Calculated properties

Mo₃Al₂GeSi₃ in C2 | r2SCAN+rVV10, for the best-conducting or the mean polarisation (remark: above a zero of ε1 at 0.86 eV that is too damped to count) | lowest plasmon energy for the most conductive or the average polarisation 20.82 eV
Ca₂TlPb₅ in Pbam | r2SCAN+rVV10, for the best-conducting or the mean polarisation | lowest plasmon energy for the most conductive or the average polarisation 12.18 eV
Cu₇Ga in Fm3̄m | r2SCAN, for the best-conducting or the mean polarisation | lowest plasmon energy for the most conductive or the average polarisation 11.06 eV
Y₄BSe₃ in Cmmm | r2SCAN, for the best-conducting or the mean polarisation (remark: above a zero of ε1 at 1.02 eV that is too damped to count) | lowest plasmon energy for the most conductive or the average polarisation 16.51 eV